First-principles data

C₄H₃BrN₂ [P2₁/c, no. 14], under an applied pressure of 1 GPa by rVV10 => hole mass (harmonic mean over directions) 1.674 m_e
gamma-Ca2SiO4 [Pnma] by r2SCAN+rVV10 (remark: doubtful: it includes the strain energy of another functional's geometry) => formation energy -3.4 eV/atom [measured: formation enthalpy -554 kcal/mol, or -3.432 eV/atom (γ, 298 K)]